Interstitial phosphorus in 4H-CSi (4H polytype, +1 charge state, defect concentration 1×10²⁰ cm⁻³, free-carrier scattering neglected, directionally averaged) was studied in PBEsol (partly with r²SCAN force constants) + T-matrix and Boltzmann transport (remark: the same calculation in r2SCAN missed its lab check on dopants that give free carriers; the defect's scattering is probably a little low; from a small supercell, whose images affect the defect strongly), where its LTC at room temperature with the defect modelled as massless and altering only the interatomic force constants equals 158 W/m·K.